Calculated properties

According to PBE0-D3(BJ) on r2SCAN+rVV10 geometries, one NO molecule in organosilicate glass (SiCOH) with two methyl groups to three Si (modelled as Si27C18O45H54) (remark: not checked against measurements; the glass is a bond-switching model; the search can miss sites where the gas takes an electron or reacts; in some cells a structure isn't fully relaxed) has a solution energy at the lowest site (from the free gas, negative if bound, median over 5 cells) of -0.23 eV. According to r2SCAN on r2SCAN+rVV10 geometries, one CO2 molecule in amorphous SiO2 of low density (remark: not checked against measurements; the glass is a bond-switching model) has a solution energy at the lowest site (from the free gas, negative if bound, median over 5 cells) of -0.20 eV. According to rev-vdW-DF2 on r2SCAN+rVV10 geometries, one Cl2 molecule in organosilicate glass (SiCOH) with CH3/Si = 1/3 (Si30C10O55H30 model) (remark: not checked against measurements; the glass is a bond-switching model) has a solution energy at the lowest site (from the free gas, negative if bound, median over 5 cells) of -0.50 eV.